| crystal | space group | case | method | remark | result |
|---|---|---|---|---|---|
| C2 Si1 V1 | P6$_{3}$mc, no. 186 | - | PBEsol | - | density of states within about 0.2 eV of the Fermi energy 0.474 states/eV per atom |
| SnSi5C6 | C2 | +2.4% biaxial strain in the (100) plane, other dimensions held | GFN1-xTB (tight binding) | doubtful | electron effective mass m* 0.45 m_e |